We ran HSE06@PBE on NaBaZrBiO6 (F-43m) and found that its computed electronic band gap is 3.17 eV.
When trigonal ordered MgS$_{0.5}$Se$_{0.5}$ (P3m1, #156) is calculated with LDA, the computed electronic band gap is 2.80 eV.
When monoclinic GeSiW (Cm, #8) (-0.8% uniaxial strain along [001]) is calculated with GGA-PBE, the computed electronic band gap is 0.00 eV.
We ran HSE on trigonal ordered W$_{0.5}$Mo$_{0.5}$Se$_{1.5}$Te$_{0.5}$ (P3m1, #156) and found that its computed electronic band gap is 1.25 eV.
We ran HSE06@PBE on rhombohedral ordered Mg$_{0.5}$Zn$_{0.5}$O (R$\bar{3}$m, #166) and found that its computed electronic band gap is 4.47 eV. Experimentally, Mg0.5Zn0.5O (alloy) has a band gap of 4.5 eV (film).
When orthorhombic NbS$_5$Ta (Amm2, #38) (at 3 GPa) is calculated with r²SCAN, the computed electronic band gap is 0.00 eV.
We ran GW (G0W0 from LDA) on Li2SnN2 (P-3m1) (+1% uniaxial strain along [0001]) and found that its computed electronic band gap is 3.05 eV.
When orthorhombic ordered Ge$_{0.5}$Si$_{0.5}$O$_2$ (Cmmm, #65) (+2.4% uniaxial strain along [001]) is calculated with LDA, the computed electronic band gap is 2.60 eV.
When a sheet of HfNBr is calculated with LDA, the computed electronic band gap is 1.96 eV.
When BaPbSn2O6 (P4/mmm) is calculated with LDA, the computed electronic band gap is 0.55 eV.
We ran GGA-PBE on Hf3N4 (I-43d) and found that its computed electronic band gap is 1.85 eV. In the lab, Hf3N4 (cubic Th3P4 type, I-43d) shows a band gap of 1.8 eV (nearly direct; spectroscopy combined with theory, soft X-ray spectroscopy).
When PdAs2 (C2/c) is calculated with rVV10, the computed electronic band gap is 0.31 eV.
We ran GLLB-SC on tetragonal ordered PbZr$_{0.5}$Ti$_{0.5}$O$_3$ (I4mm, #107) and found that its computed electronic band gap is 3.98 eV.
When Heusler Co$_2$FeSi is calculated with GGA-PBE, the computed electronic band gap is 0.00 eV.
When wurtzite magnesium telluride (P6$_3$mc, #186) (+1.5% biaxial strain in the (10-10) plane) is calculated with HSE06@PBE, the computed electronic band gap is 2.97 eV. Experiment gives unstrained MgTe (β, wurtzite, P63mc) a band gap of 3.49 eV (direct).
We ran GGA-PBEsol on trigonal GeSn$_2$ (P$\bar{3}$m1, #164) and found that its computed electronic band gap is 0.00 eV.
We ran HSE06@PBE on AgCl (F-43m) (+1% uniaxial strain along [110]) and found that its computed electronic band gap is 2.72 eV. Experimentally, unstrained AgCl (phase not stated) has a band gap of 3.2 eV (50 K).
When rhombohedral ordered CsI$_{0.5}$Br$_{0.5}$ (R$\bar{3}$m, #166) is calculated with PBE0@PBE, the computed electronic band gap is 5.56 eV.
When hexagonal FHfInN$_2$ (P$\bar{6}$m2, #187) is calculated with GGA-PBE, the computed electronic band gap is 0.57 eV.
We ran GGA-PBEsol on monoclinic C$_3$GeSi$_6$ (Cm, #8) (-1% biaxial strain in the (001) plane) and found that its computed electronic band gap is 0.00 eV.
We ran PBE0@PBE on trigonal ordered GaTe$_{0.25}$Se$_{0.5}$S$_{0.25}$ (P3m1, #156) (on the lattice of Al4TeSe2S) and found that its computed electronic band gap is 1.65 eV.
We ran r²SCAN on cubic copper peroxide (Fd$\bar{3}$m, #227) (at 8 GPa) and found that its computed electronic band gap is 0.00 eV.
We ran LDA (VWN) on trigonal As$_2$Mn$_2$Sr (P$\bar{3}$m1, #164) (+2% biaxial strain in the (0001) plane) (remark: not the ground state) and found that its computed electronic band gap is 0.00 eV.
We ran HSE06@PBE on monoclinic Ga$_3$N$_4$Sb (Cm, #8) and found that its computed electronic band gap is 1.10 eV.
We ran WC on WMnB8 (P2/m) (on the lattice of CrMnB8) and found that its computed electronic band gap is 0.00 eV.
When monoclinic AlGa$_3$In$_2$N$_6$ (Cm, #8) is calculated with HSE06@PBE, the computed electronic band gap is 2.06 eV.
When tetragonal ordered Sn$_{0.2}$Si$_{0.3}$Ge$_{0.5}$ (I$\bar{4}$m2, #119) is calculated with HSE, the computed electronic band gap is 0.68 eV.
We ran LDA on trigonal Ge$_2$Te$_5$Y$_2$ (P$\bar{3}$m1, #164) and found that its computed electronic band gap is 0.90 eV.
When monoclinic Cd$_6$S$_3$Se$_2$Te (Cm, #8) (+1% uniaxial strain along [100]) is calculated with HSE06@PBE, the computed electronic band gap is 1.18 eV.
When monoclinic Al$_2$AsIn$_6$N$_7$ (Cm, #8) is calculated with GGA-PBE, the computed electronic band gap is 0.00 eV.
We ran SCAN on Al2PAs (P3m1) and found that its computed electronic band gap is 2.05 eV.
When trigonal C$_2$SiW (P3m1, #156) (+2.4% biaxial strain in the (10-10) plane) is calculated with r²SCAN, the computed electronic band gap is 0.00 eV.